Relaxed structures from a DFT study of a Ga vacancy near the interface of pseudomorphic Al0.5Ga0.5N on GaN(0001)

They can include metastable forms and reference structures, such as a clean host or a free molecule. Learned potentials proposed many of the starting structures, and made any amorphous part.

A periodic cell (Al40Ga119N160, charge +4, net moment 1 μB), relaxed in r2SCAN:
319
Lattice="12.7344 0 0 0 11.0283 0 0 0 25.6158" pbc="T T T"
N 3.166 1.851 0.633
N 4.752 10.155 0.576
N 6.352 1.859 0.701
N 9.53 1.853 0.673
N 12.714 1.857 0.735
N 1.571 4.612 0.688
N 4.763 4.618 0.735
N 7.94 4.616 0.673
N 11.127 4.611 0.724
N 3.171 7.371 0.73
N 6.346 7.379 0.671
N 9.537 7.37 0.72
N 12.717 7.365 0.68
N 1.571 10.124 0.732
N 7.943 10.126 0.722
N 11.123 10.123 0.679
Ga 4.74 0.934 1.33
Ga 6.337 9.215 1.34
Ga 1.572 0.937 1.372
Ga 7.971 0.926 1.387
Ga 11.121 0.926 1.37
Ga 3.158 3.696 1.36
Ga 6.357 3.727 1.389
Ga 9.534 3.693 1.362
Ga 12.718 3.699 1.381
Ga 1.563 6.448 1.372
Ga 11.133 6.449 1.373
Ga 4.766 6.461 1.383
Ga 7.942 6.457 1.362
Ga 3.172 9.216 1.353
Ga 9.548 9.201 1.377
Ga 12.703 9.193 1.369
N 1.585 0.935 3.301
N 4.763 0.933 3.264
N 7.946 0.935 3.306
N 11.127 0.93 3.305
N 3.171 3.685 3.295
N 6.357 3.689 3.309
N 9.535 3.689 3.3
N 12.724 3.691 3.313
N 1.58 6.448 3.306
N 4.766 6.449 3.31
N 7.942 6.448 3.298
N 11.132 6.448 3.308
N 3.181 9.211 3.287
N 6.345 9.21 3.277
N 9.538 9.205 3.308
N 12.72 9.202 3.304
Ga 1.582 10.122 3.948
Ga 6.351 1.849 3.952
Ga 3.175 1.851 3.953
Ga 9.542 1.855 3.961
Ga 12.723 1.851 3.955
Ga 1.581 4.609 3.959
Ga 4.76 4.609 3.957
Ga 7.952 4.612 3.96
Ga 11.13 4.609 3.956
Ga 3.172 7.37 3.952
Ga 6.356 7.371 3.954
Ga 9.539 7.364 3.956
Ga 12.723 7.365 3.962
Ga 4.764 10.128 3.951
Ga 7.943 10.118 3.952
Ga 11.131 10.122 3.962
N 3.18 1.846 5.894
N 6.357 1.846 5.893
N 9.542 1.847 5.901
N 12.73 1.845 5.898
N 1.588 4.604 5.9
N 4.768 4.605 5.898
N 7.951 4.606 5.9
N 11.135 4.604 5.898
N 3.178 7.366 5.896
N 6.36 7.366 5.896
N 9.542 7.361 5.899
N 12.729 7.361 5.903
N 1.588 10.118 5.893
N 4.769 10.122 5.892
N 7.948 10.118 5.894
N 11.136 10.117 5.902
Ga 1.587 0.926 6.541
Ga 4.769 0.928 6.545
Ga 7.95 0.927 6.542
Ga 11.137 0.928 6.54
Ga 3.178 3.683 6.542
Ga 6.359 3.684 6.541
Ga 9.544 3.686 6.541
Ga 12.728 3.685 6.539
Ga 1.588 6.443 6.541
Ga 4.768 6.445 6.541
Ga 7.951 6.444 6.541
Ga 11.136 6.441 6.541
Ga 3.178 9.201 6.543
Ga 6.359 9.201 6.543
Ga 9.542 9.199 6.541
Ga 12.73 9.199 6.541
N 1.592 0.922 8.495
N 4.773 0.921 8.495
N 7.954 0.923 8.495
N 11.142 0.924 8.489
N 3.182 3.677 8.492
N 6.364 3.678 8.493
N 9.549 3.681 8.49
N 12.733 3.681 8.491
N 1.593 6.439 8.492
N 4.772 6.44 8.496
N 7.954 6.439 8.491
N 11.141 6.438 8.492
N 0.001 9.196 8.492
N 3.184 9.196 8.496
N 6.362 9.197 8.494
N 9.546 9.196 8.494
Ga 3.185 1.841 9.128
Ga 6.362 1.841 9.13
Ga 9.551 1.843 9.119
Ga 12.733 1.842 9.122
Ga 1.591 4.599 9.121
Ga 4.772 4.599 9.123
Ga 7.958 4.6 9.119
Ga 11.141 4.598 9.123
Ga 0 7.357 9.12
Ga 3.181 7.358 9.131
Ga 6.365 7.359 9.127
Ga 9.549 7.355 9.121
Ga 1.592 10.112 9.13
Ga 4.774 10.114 9.132
Ga 7.954 10.112 9.128
Ga 11.143 10.115 9.119
N 0.003 1.837 11.083
N 3.193 1.836 11.091
N 6.363 1.835 11.096
N 9.558 1.839 11.076
N 1.597 4.595 11.079
N 4.775 4.594 11.084
N 7.963 4.596 11.077
N 11.145 4.593 11.083
N 9.553 7.35 11.081
N 0.006 7.352 11.078
N 3.183 7.356 11.098
N 6.37 7.358 11.09
N 1.598 10.105 11.097
N 4.779 10.11 11.097
N 7.955 10.105 11.094
N 11.15 10.111 11.077
Ga 1.594 0.92 11.701
Ga 4.776 0.913 11.728
Ga 7.968 0.922 11.695
Ga 11.147 0.918 11.708
Ga 0.005 3.676 11.702
Ga 3.184 3.676 11.71
Ga 6.371 3.681 11.697
Ga 9.554 3.675 11.706
Ga 1.59 6.429 11.711
Ga 4.778 6.431 11.701
Ga 7.963 6.431 11.705
Ga 11.148 6.432 11.698
Ga 0.001 9.186 11.708
Ga 3.191 9.193 11.723
Ga 6.364 9.19 11.726
Ga 9.559 9.188 11.693
N 1.629 0.934 13.666
N 4.753 0.889 13.732
N 8.005 0.937 13.659
N 11.124 0.897 13.685
N 0.041 3.688 13.667
N 3.159 3.654 13.688
N 6.405 3.696 13.663
N 9.53 3.655 13.682
N 1.566 6.405 13.689
N 4.811 6.44 13.667
N 7.939 6.411 13.681
N 11.182 6.446 13.661
N 3.229 9.208 13.713
N 6.336 9.172 13.729
N 9.595 9.202 13.656
N 12.712 9.165 13.686
Al 3.18 1.841 14.246
Ga 6.393 1.845 14.242
Al 9.57 1.839 14.244
Al 7.974 4.592 14.243
Al 0.007 7.345 14.25
Al 6.377 7.331 14.239
Ga 7.986 10.111 14.238
Al 11.154 10.106 14.244
Ga 0.009 1.836 14.265
Al 1.6 4.586 14.256
Ga 4.779 4.585 14.263
Ga 11.153 4.591 14.258
Ga 3.187 7.33 14.254
Ga 9.563 7.346 14.253
Ga 1.585 10.113 14.257
Al 4.784 10.104 14.299
N 0.048 1.846 16.246
N 3.147 1.823 16.16
N 9.541 1.816 16.151
N 6.431 1.867 16.223
N 1.573 4.558 16.173
N 4.807 4.595 16.247
N 7.946 4.57 16.152
N 11.187 4.604 16.232
N 3.213 7.338 16.234
N 6.347 7.296 16.151
N 12.712 7.322 16.16
N 9.593 7.362 16.229
N 1.611 10.128 16.239
N 8.025 10.125 16.217
N 11.124 10.086 16.152
N 4.756 10.084 16.337
Ga 4.788 1.016 16.717
Al 3.115 9.137 16.735
Ga 6.469 9.122 16.709
Al 1.604 0.918 16.799
Al 7.995 0.921 16.761
Ga 11.152 0.908 16.776
Al 0.01 3.668 16.785
Ga 3.179 3.664 16.809
Al 6.393 3.691 16.772
Ga 9.563 3.665 16.776
Ga 1.578 6.402 16.786
Al 4.783 6.414 16.778
Ga 7.982 6.408 16.776
Al 11.156 6.422 16.776
Al 9.586 9.181 16.768
Ga 12.72 9.171 16.777
Al 4.801 10.096 18.607
N 1.669 0.929 18.731
N 4.786 0.905 18.746
N 8.021 0.929 18.667
N 0.048 3.685 18.692
N 6.416 3.698 18.679
N 4.815 6.44 18.692
N 11.185 6.442 18.683
N 3.201 9.183 18.678
N 6.375 9.151 18.735
N 9.601 9.202 18.677
N 11.133 0.893 18.753
N 3.175 3.598 18.823
N 9.532 3.652 18.753
N 1.571 6.386 18.767
N 7.937 6.411 18.753
N 12.711 9.155 18.756
Ga 0.017 1.84 19.302
Ga 6.412 1.84 19.266
Al 9.573 1.836 19.297
Al 1.6 4.56 19.32
Ga 4.798 4.582 19.312
Al 7.975 4.59 19.297
Ga 11.16 4.591 19.308
Al 0.001 7.329 19.304
Ga 3.192 7.328 19.29
Al 6.373 7.333 19.284
Ga 9.573 7.349 19.296
Ga 1.587 10.099 19.293
Ga 7.996 10.114 19.267
Al 11.151 10.103 19.295
Al 3.241 1.771 19.351
N 9.545 1.822 21.203
N 6.636 1.998 21.196
N 1.577 4.524 21.225
N 7.942 4.59 21.204
N 6.323 7.334 21.197
N 12.7 7.313 21.21
N 11.108 10.098 21.199
N 0.044 1.856 21.277
N 4.807 4.622 21.296
N 11.183 4.608 21.283
N 3.203 7.354 21.271
N 9.589 7.378 21.276
N 1.575 10.118 21.276
N 8.019 10.136 21.258
N 3.273 1.685 21.405
Ga 9.56 3.673 21.85
Ga 7.998 6.409 21.849
Al 9.603 9.187 21.849
Al 1.494 0.87 21.904
Al 8.031 0.916 21.852
Ga 11.143 0.915 21.85
Ga 3.2 3.715 21.919
Al 12.73 3.669 21.866
Al 6.385 3.752 21.857
Ga 1.541 6.367 21.858
Al 4.769 6.444 21.867
Al 11.143 6.421 21.855
Ga 6.67 9.025 21.927
Ga 12.653 9.152 21.857
Al 2.84 9.006 21.961
N 4.136 0.775 22.067
N 4.279 0.841 23.334
N 8.003 0.946 23.738
N 6.395 3.747 23.746
N 11.16 6.467 23.747
N 3.166 9.19 23.74
N 9.565 9.23 23.739
N 1.537 0.94 23.766
N 11.091 0.902 23.804
N 0.017 3.708 23.757
N 3.121 3.715 23.839
N 9.499 3.671 23.81
N 1.533 6.427 23.808
N 4.796 6.468 23.751
N 7.91 6.453 23.799
N 6.31 9.202 23.767
N 12.672 9.173 23.808
Al 4.719 10.051 24.322
Al 2.999 1.936 24.399
Al 9.586 1.863 24.41
Ga 12.674 1.87 24.424
Al 1.54 4.628 24.427
Ga 4.761 4.627 24.433
Ga 11.134 4.62 24.405
Al 7.982 4.657 24.41
Ga 3.163 7.316 24.431
Al 6.343 7.341 24.419
Ga 9.556 7.376 24.404
Al 12.703 7.358 24.414
Ga 1.525 10.127 24.44
Ga 7.979 10.134 24.428
Al 11.119 10.119 24.414
Ga 6.66 2.038 24.482

A periodic cell (Al40Ga119N160, charge +3), relaxed in r2SCAN:
319
Lattice="12.7344 0 0 0 11.0283 0 0 0 25.6158" pbc="T T T"
N 3.164 1.85 0.634
N 4.75 10.154 0.575
N 6.348 1.857 0.682
N 9.531 1.853 0.671
N 12.714 1.858 0.737
N 1.571 4.612 0.687
N 4.763 4.618 0.73
N 7.941 4.617 0.669
N 11.128 4.612 0.723
N 3.171 7.37 0.73
N 6.345 7.38 0.67
N 9.538 7.371 0.72
N 12.718 7.364 0.681
N 1.571 10.123 0.734
N 7.942 10.126 0.717
N 11.124 10.123 0.68
Ga 4.742 0.935 1.319
Ga 3.174 9.215 1.347
Ga 6.337 9.216 1.33
Ga 1.572 0.938 1.367
Ga 7.965 0.929 1.369
Ga 11.119 0.927 1.363
Ga 3.161 3.696 1.35
Ga 6.358 3.721 1.371
Ga 9.532 3.693 1.351
Ga 12.718 3.699 1.375
Ga 1.564 6.446 1.366
Ga 11.132 6.449 1.366
Ga 4.767 6.458 1.374
Ga 7.942 6.456 1.352
Ga 9.545 9.203 1.368
Ga 12.703 9.193 1.364
N 1.585 0.935 3.3
N 4.763 0.933 3.26
N 7.945 0.935 3.297
N 11.126 0.93 3.303
N 3.171 3.685 3.29
N 6.358 3.688 3.299
N 9.535 3.689 3.295
N 12.724 3.692 3.311
N 1.58 6.447 3.304
N 4.767 6.448 3.306
N 7.942 6.448 3.294
N 11.132 6.448 3.306
N 3.181 9.21 3.285
N 6.345 9.21 3.273
N 9.537 9.206 3.305
N 12.72 9.202 3.303
Ga 6.352 1.849 3.942
Ga 3.175 1.851 3.945
Ga 12.722 1.851 3.949
Ga 4.762 4.608 3.948
Ga 7.951 4.611 3.95
Ga 11.129 4.609 3.949
Ga 3.173 7.369 3.946
Ga 6.356 7.372 3.946
Ga 9.539 7.364 3.948
Ga 1.582 10.121 3.943
Ga 4.764 10.128 3.944
Ga 7.942 10.12 3.942
Ga 9.54 1.855 3.952
Ga 1.582 4.608 3.953
Ga 12.723 7.364 3.956
Ga 11.13 10.122 3.955
N 3.18 1.846 5.89
N 6.357 1.846 5.887
N 9.542 1.847 5.896
N 12.729 1.845 5.895
N 1.588 4.604 5.897
N 4.768 4.605 5.893
N 7.95 4.605 5.894
N 11.135 4.604 5.895
N 3.178 7.365 5.892
N 6.36 7.366 5.891
N 9.543 7.361 5.894
N 12.729 7.361 5.9
N 1.588 10.118 5.89
N 4.769 10.122 5.888
N 7.948 10.118 5.888
N 11.136 10.117 5.899
Ga 1.587 0.926 6.536
Ga 4.769 0.928 6.539
Ga 7.95 0.927 6.535
Ga 11.137 0.928 6.535
Ga 3.178 3.683 6.536
Ga 6.36 3.684 6.534
Ga 9.544 3.686 6.535
Ga 12.728 3.685 6.535
Ga 1.588 6.443 6.537
Ga 4.769 6.444 6.535
Ga 7.951 6.444 6.535
Ga 11.135 6.441 6.537
Ga 3.178 9.201 6.538
Ga 6.359 9.201 6.537
Ga 9.542 9.199 6.536
Ga 12.73 9.199 6.537
N 1.593 0.922 8.491
N 4.774 0.922 8.49
N 7.954 0.923 8.49
N 11.142 0.924 8.485
N -0.001 3.681 8.488
N 3.183 3.678 8.488
N 6.364 3.678 8.488
N 9.549 3.681 8.485
N 1.593 6.439 8.489
N 4.773 6.439 8.491
N 7.954 6.439 8.487
N 11.141 6.438 8.489
N 0.001 9.196 8.489
N 3.184 9.196 8.492
N 6.363 9.196 8.489
N 9.546 9.196 8.489
Ga 3.185 1.841 9.126
Ga 6.363 1.841 9.126
Ga 9.551 1.843 9.117
Ga 12.733 1.842 9.121
Ga 1.592 4.599 9.119
Ga 4.772 4.599 9.12
Ga 7.958 4.6 9.117
Ga 11.141 4.598 9.121
Ga 0 7.357 9.119
Ga 3.181 7.358 9.129
Ga 6.366 7.359 9.124
Ga 9.548 7.355 9.12
Ga 1.592 10.112 9.129
Ga 4.774 10.114 9.129
Ga 7.954 10.112 9.126
Ga 11.143 10.115 9.118
N 0.003 1.837 11.081
N 3.193 1.837 11.086
N 6.364 1.835 11.09
N 9.558 1.839 11.073
N 1.598 4.595 11.077
N 4.775 4.594 11.08
N 7.964 4.596 11.073
N 11.146 4.593 11.081
N 9.553 7.35 11.079
N 0.006 7.352 11.077
N 3.184 7.356 11.095
N 6.371 7.357 11.086
N 1.598 10.106 11.093
N 4.78 10.11 11.091
N 7.956 10.105 11.089
N 11.15 10.111 11.075
Ga 1.595 0.921 11.703
Ga 4.777 0.914 11.728
Ga 7.968 0.922 11.696
Ga 11.146 0.918 11.71
Ga 0.006 3.676 11.704
Ga 3.185 3.676 11.712
Ga 6.372 3.68 11.698
Ga 9.554 3.675 11.708
Ga 1.591 6.429 11.713
Ga 4.779 6.431 11.703
Ga 7.963 6.431 11.707
Ga 11.148 6.432 11.7
Ga 0.001 9.186 11.711
Ga 3.192 9.193 11.723
Ga 6.365 9.191 11.727
Ga 9.559 9.189 11.695
N 1.63 0.934 13.665
N 4.754 0.889 13.722
N 8.005 0.937 13.655
N 11.125 0.898 13.684
N 0.042 3.688 13.666
N 3.16 3.653 13.686
N 6.406 3.696 13.658
N 9.53 3.655 13.68
N 1.567 6.405 13.689
N 4.812 6.441 13.665
N 7.939 6.411 13.679
N 11.183 6.446 13.66
N 3.23 9.208 13.707
N 6.337 9.172 13.722
N 9.595 9.203 13.655
N 12.713 9.165 13.686
Al 9.567 1.838 14.25
Al 7.973 4.591 14.249
Al 6.378 7.332 14.244
Ga 7.985 10.113 14.247
Al 11.154 10.107 14.249
Ga 0.01 1.835 14.272
Al 3.184 1.84 14.252
Ga 6.392 1.845 14.25
Al 1.602 4.585 14.262
Ga 4.781 4.584 14.271
Ga 11.153 4.591 14.265
Al 0.008 7.344 14.254
Ga 3.189 7.332 14.26
Ga 9.563 7.347 14.259
Ga 1.588 10.113 14.263
Al 4.785 10.107 14.304
N 0.049 1.845 16.247
N 3.151 1.822 16.16
N 9.538 1.815 16.152
N 6.43 1.867 16.217
N 1.575 4.557 16.174
N 4.808 4.594 16.246
N 7.945 4.569 16.152
N 11.187 4.603 16.234
N 3.215 7.34 16.235
N 6.348 7.299 16.151
N 12.713 7.322 16.161
N 9.594 7.362 16.229
N 1.615 10.127 16.241
N 8.023 10.126 16.218
N 11.125 10.086 16.153
N 4.757 10.084 16.315
Ga 4.794 1.015 16.745
Al 3.127 9.142 16.744
Ga 6.461 9.128 16.72
Al 1.609 0.92 16.807
Al 7.988 0.925 16.782
Ga 11.149 0.91 16.785
Al 0.011 3.668 16.792
Ga 3.184 3.66 16.821
Al 6.394 3.684 16.792
Ga 9.56 3.664 16.788
Ga 1.581 6.402 16.793
Al 4.786 6.413 16.786
Ga 7.98 6.407 16.786
Al 11.156 6.422 16.783
Al 9.584 9.183 16.776
Ga 12.722 9.172 16.784
N 1.671 0.93 18.735
N 4.788 0.906 18.744
N 8.019 0.931 18.673
N 0.05 3.685 18.696
N 6.416 3.697 18.682
N 4.817 6.441 18.694
N 11.187 6.442 18.686
N 3.206 9.185 18.684
N 6.375 9.152 18.739
N 9.603 9.203 18.678
Al 4.804 10.105 18.653
N 11.134 0.893 18.755
N 3.177 3.596 18.826
N 9.532 3.652 18.757
N 1.574 6.385 18.771
N 7.939 6.413 18.756
N 12.713 9.154 18.758
Ga 0.019 1.838 19.312
Al 9.566 1.833 19.315
Al 1.605 4.556 19.329
Ga 4.808 4.576 19.325
Al 7.968 4.586 19.315
Ga 11.158 4.589 19.318
Al 0.002 7.328 19.311
Ga 3.198 7.326 19.298
Al 6.374 7.335 19.292
Ga 9.572 7.351 19.306
Ga 1.589 10.101 19.3
Ga 7.999 10.126 19.28
Al 11.151 10.104 19.302
Al 3.252 1.766 19.369
Ga 6.42 1.845 19.391
N 9.558 1.815 21.214
N 1.584 4.52 21.231
N 7.943 4.609 21.214
N 6.323 7.345 21.202
N 12.704 7.311 21.215
N 11.115 10.098 21.203
N 0.051 1.855 21.283
N 6.527 1.936 21.263
N 4.816 4.619 21.3
N 11.186 4.609 21.288
N 3.209 7.356 21.276
N 9.594 7.387 21.282
N 1.575 10.115 21.281
N 8.028 10.144 21.261
N 3.264 1.675 21.419
Al 7.956 0.971 21.821
Al 6.398 3.662 21.823
Ga 9.546 3.667 21.842
Ga 7.997 6.409 21.85
Al 9.6 9.2 21.849
Al 1.502 0.871 21.908
Ga 11.137 0.92 21.852
Ga 3.22 3.698 21.913
Al 12.733 3.668 21.867
Ga 1.548 6.364 21.859
Al 4.779 6.433 21.867
Al 11.142 6.422 21.856
Ga 6.673 9.043 21.923
Ga 12.655 9.151 21.86
Al 2.852 9.012 21.962
N 4.131 0.75 22.086
N 4.27 0.826 23.357
N 8.01 0.948 23.738
N 6.398 3.752 23.742
N 11.161 6.467 23.75
N 3.161 9.184 23.746
N 9.567 9.232 23.743
N 1.531 0.939 23.774
N 11.092 0.901 23.811
N 0.017 3.707 23.76
N 3.123 3.712 23.84
N 9.501 3.672 23.811
N 1.534 6.425 23.811
N 4.797 6.47 23.754
N 7.911 6.458 23.804
N 6.307 9.206 23.767
N 12.672 9.171 23.813
Al 4.714 10.061 24.314
Al 3.005 1.931 24.393
Al 9.578 1.861 24.398
Ga 12.672 1.868 24.422
Ga 6.642 2.029 24.442
Al 1.544 4.624 24.422
Ga 4.771 4.622 24.418
Ga 11.131 4.617 24.398
Al 7.975 4.654 24.397
Ga 3.165 7.314 24.427
Al 6.344 7.347 24.412
Ga 9.554 7.379 24.399
Al 12.704 7.356 24.411
Ga 1.525 10.126 24.437
Ga 7.979 10.145 24.414
Al 11.119 10.12 24.411

A periodic cell (Al40Ga119N160, charge +1, net moment 2 μB), relaxed in r2SCAN:
319
Lattice="12.7344 0 0 0 11.0283 0 0 0 25.6158" pbc="T T T"
N 3.174 1.836 0.691
N 6.37 1.836 0.732
N 9.547 1.833 0.682
N 12.733 1.835 0.728
N 1.588 4.59 0.682
N 4.775 4.59 0.727
N 7.954 4.589 0.68
N 11.142 4.593 0.729
N 3.183 7.348 0.729
N 6.365 7.346 0.682
N 9.55 7.349 0.73
N 12.73 7.348 0.685
N 1.591 10.107 0.729
N 4.772 10.095 0.687
N 7.959 10.107 0.728
N 11.139 10.105 0.685
Ga 4.767 0.911 1.343
Ga 11.134 0.912 1.346
Ga 9.544 3.669 1.344
Ga 1.581 6.425 1.347
Ga 7.954 6.424 1.345
Ga 6.367 9.179 1.349
Ga 12.725 9.182 1.347
Ga 1.588 0.917 1.363
Ga 7.968 0.917 1.36
Ga 0.002 3.676 1.357
Ga 3.175 3.676 1.35
Ga 6.371 3.68 1.36
Ga 4.779 6.432 1.357
Ga 11.146 6.432 1.358
Ga 3.18 9.186 1.361
Ga 9.556 9.189 1.358
N 1.591 0.917 3.31
N 4.771 0.914 3.297
N 7.958 0.917 3.308
N 11.138 0.916 3.301
N 0 3.675 3.307
N 3.18 3.673 3.302
N 6.366 3.674 3.308
N 9.546 3.672 3.299
N 1.588 6.429 3.301
N 4.775 6.431 3.306
N 7.955 6.429 3.3
N 11.142 6.432 3.308
N 3.183 9.188 3.309
N 6.364 9.186 3.301
N 9.55 9.189 3.308
N 12.731 9.187 3.301
Ga 3.183 1.835 3.944
Ga 6.364 1.834 3.94
Ga 9.55 1.837 3.944
Ga 12.73 1.836 3.941
Ga 1.589 4.593 3.945
Ga 4.773 4.592 3.942
Ga 7.959 4.593 3.943
Ga 11.139 4.592 3.939
Ga 3.181 7.348 3.941
Ga 6.366 7.349 3.944
Ga 9.548 7.349 3.94
Ga -0.001 7.35 3.943
Ga 1.588 10.106 3.942
Ga 4.774 10.107 3.944
Ga 7.957 10.106 3.941
Ga 11.141 10.107 3.944
N 3.183 1.836 5.897
N 6.364 1.836 5.895
N 9.549 1.837 5.897
N 12.733 1.836 5.896
N 1.591 4.594 5.897
N 4.773 4.594 5.896
N 7.957 4.593 5.897
N 11.14 4.593 5.894
N -0.001 7.351 5.897
N 3.182 7.351 5.896
N 6.365 7.351 5.898
N 9.548 7.351 5.895
N 1.591 10.108 5.896
N 4.774 10.108 5.897
N 7.956 10.108 5.895
N 11.141 10.108 5.897
Ga 1.59 0.918 6.532
Ga 4.774 0.918 6.533
Ga 7.956 0.918 6.532
Ga 11.141 0.918 6.531
Ga 3.182 3.674 6.532
Ga 6.365 3.674 6.532
Ga 9.549 3.675 6.531
Ga 12.732 3.675 6.531
Ga 1.591 6.432 6.532
Ga 4.773 6.431 6.534
Ga 7.957 6.432 6.531
Ga 11.14 6.431 6.529
Ga -0.001 9.189 6.532
Ga 3.182 9.189 6.533
Ga 6.365 9.189 6.532
Ga 9.548 9.189 6.531
N 1.591 0.918 8.49
N 4.774 0.918 8.488
N 7.955 0.919 8.49
N 11.141 0.92 8.486
N 3.183 3.675 8.487
N 6.364 3.675 8.489
N 9.548 3.676 8.486
N 12.733 3.676 8.489
N 1.591 6.433 8.487
N 4.773 6.432 8.492
N 7.956 6.433 8.487
N 11.14 6.433 8.486
N 0 9.191 8.487
N 3.182 9.191 8.491
N 6.365 9.191 8.488
N 9.547 9.191 8.489
Ga 3.184 1.838 9.122
Ga 6.363 1.837 9.124
Ga 9.549 1.838 9.118
Ga 12.732 1.837 9.121
Ga 1.593 4.595 9.119
Ga 4.772 4.592 9.124
Ga 7.957 4.595 9.119
Ga 11.14 4.595 9.118
Ga -0.001 7.352 9.116
Ga 3.181 7.353 9.123
Ga 6.367 7.354 9.119
Ga 9.548 7.351 9.118
Ga 1.59 10.109 9.125
Ga 4.775 10.111 9.122
Ga 7.955 10.109 9.124
Ga 11.142 10.11 9.116
N 3.187 1.839 11.079
N 6.361 1.837 11.085
N 9.549 1.839 11.076
N 12.733 1.837 11.081
N 1.595 4.596 11.076
N 4.771 4.591 11.086
N 7.957 4.596 11.077
N 11.139 4.595 11.077
N 0 7.354 11.072
N 3.18 7.355 11.084
N 6.368 7.357 11.077
N 9.547 7.352 11.077
N 1.591 10.111 11.087
N 4.776 10.114 11.081
N 7.953 10.111 11.086
N 11.143 10.112 11.072
Ga 1.595 0.925 11.71
Ga 4.772 0.919 11.726
Ga 7.956 0.924 11.71
Ga 11.139 0.919 11.711
Ga -0.001 3.679 11.701
Ga 3.18 3.672 11.722
Ga 6.367 3.674 11.712
Ga 9.548 3.677 11.711
Ga 1.587 6.433 11.71
Ga 4.776 6.434 11.7
Ga 7.956 6.433 11.711
Ga 11.142 6.435 11.701
Ga 3.187 9.194 11.712
Ga 6.361 9.192 11.72
Ga 9.551 9.192 11.7
Ga 12.73 9.19 11.71
N 1.629 0.946 13.67
N 4.744 0.902 13.7
N 7.984 0.946 13.669
N 11.111 0.904 13.679
N 0.029 3.699 13.655
N 3.152 3.653 13.697
N 6.397 3.689 13.672
N 9.521 3.662 13.678
N 1.558 6.417 13.679
N 7.928 6.418 13.679
N 4.807 6.451 13.654
N 11.173 6.456 13.657
N 3.22 9.215 13.677
N 6.331 9.178 13.697
N 9.583 9.211 13.655
N 12.701 9.174 13.678
Al 3.192 1.835 14.292
Ga 6.358 1.835 14.302
Al 9.553 1.845 14.254
Ga 12.732 1.845 14.267
Al 1.588 4.597 14.255
Ga 4.775 4.598 14.269
Al 7.962 4.598 14.254
Ga 11.143 4.601 14.268
Ga 3.183 7.348 14.26
Al 6.367 7.35 14.253
Ga 9.552 7.356 14.268
Al 12.733 7.356 14.257
Ga 1.585 10.115 14.26
Al 4.777 10.122 14.283
Ga 7.966 10.114 14.262
Al 11.142 10.114 14.255
N 7.932 4.582 16.149
N 6.333 7.329 16.149
N 3.168 1.81 16.206
N 9.523 1.828 16.151
N 0.026 1.864 16.227
N 1.552 4.582 16.151
N 4.803 4.62 16.231
N 11.171 4.62 16.231
N 12.7 7.34 16.156
N 3.213 7.365 16.221
N 9.58 7.375 16.231
N 1.613 10.133 16.219
N 4.746 10.106 16.213
N 7.996 10.133 16.221
N 11.11 10.097 16.153
N 6.384 1.849 16.282
Al 3.178 9.192 16.744
Al 1.583 0.924 16.783
Al 7.977 0.924 16.779
Ga 11.136 0.92 16.793
Al 0 3.685 16.79
Ga 3.17 3.689 16.785
Al 6.375 3.697 16.779
Ga 9.546 3.678 16.794
Ga 1.579 6.433 16.793
Al 4.779 6.441 16.789
Ga 7.955 6.431 16.792
Al 11.146 6.441 16.793
Ga 6.365 9.187 16.764
Al 9.559 9.197 16.788
Ga 12.722 9.191 16.793
Ga 4.767 0.901 16.947
N 2.965 9.071 18.619
N 1.594 0.949 18.677
N 8.031 0.948 18.674
N 0.026 3.704 18.689
N 3.121 3.718 18.743
N 6.425 3.762 18.67
N 4.808 6.455 18.692
N 11.178 6.461 18.69
N 6.607 9.021 18.68
N 9.606 9.216 18.686
N 11.113 0.906 18.758
N 9.527 3.662 18.759
N 1.542 6.419 18.759
N 7.95 6.412 18.758
N 12.686 9.18 18.758
N 4.746 1.075 18.945
Al 9.57 1.849 19.332
Al 3.085 1.921 19.277
Ga 6.48 1.932 19.258
Ga 12.721 1.858 19.335
Al 1.561 4.611 19.333
Ga 4.777 4.595 19.325
Al 7.981 4.606 19.333
Ga 11.149 4.611 19.331
Ga 9.567 7.365 19.332
Al 12.723 7.361 19.331
Al 11.14 10.119 19.333
Ga 8.023 10.151 19.349
Ga 3.189 7.303 19.359
Al 6.372 7.275 19.357
Ga 1.549 10.153 19.354
Al 4.778 0.873 20.942
N 3.151 1.799 21.187
N 9.51 1.813 21.223
N 1.557 4.564 21.225
N 7.918 4.562 21.223
N 6.327 7.315 21.234
N 12.697 7.331 21.224
N 11.105 10.089 21.224
N 6.382 1.83 21.252
N 0.033 1.853 21.295
N 4.804 4.6 21.286
N 11.172 4.612 21.294
N 3.213 7.355 21.303
N 9.58 7.369 21.295
N 1.614 10.127 21.298
N 7.996 10.127 21.295
N 4.742 10.091 21.412
Al 1.608 0.922 21.866
Al 7.948 0.922 21.863
Ga 11.132 0.914 21.869
Ga 3.182 3.647 21.859
Al 0.001 3.674 21.868
Al 6.36 3.651 21.855
Ga 9.543 3.666 21.867
Ga 1.57 6.412 21.872
Al 4.777 6.418 21.878
Ga 7.959 6.412 21.872
Al 11.145 6.432 21.868
Al 3.144 9.165 21.873
Ga 6.393 9.161 21.863
Al 9.562 9.189 21.872
Ga 12.713 9.181 21.872
N 6.404 3.69 23.75
N 1.621 0.939 23.757
N 7.996 0.937 23.754
N 11.106 0.894 23.824
N 0.031 3.693 23.761
N 3.142 3.654 23.814
N 9.516 3.651 23.823
N 1.552 6.409 23.825
N 4.81 6.441 23.766
N 7.927 6.405 23.824
N 11.177 6.452 23.761
N 3.21 9.197 23.761
N 6.341 9.154 23.821
N 9.585 9.208 23.762
N 12.698 9.168 23.826
N 4.741 0.894 24.043
Al 9.551 1.834 24.402
Ga 12.729 1.84 24.396
Al 3.136 1.856 24.412
Ga 6.404 1.854 24.395
Al 1.581 4.591 24.402
Ga 4.779 4.584 24.396
Al 7.958 4.587 24.401
Ga 11.145 4.596 24.397
Ga 3.184 7.333 24.401
Al 6.368 7.33 24.406
Al 12.727 7.348 24.407
Ga 9.557 7.351 24.399
Al 4.773 10.05 24.409
Ga 1.588 10.115 24.4
Ga 7.969 10.111 24.399
Al 11.137 10.105 24.407
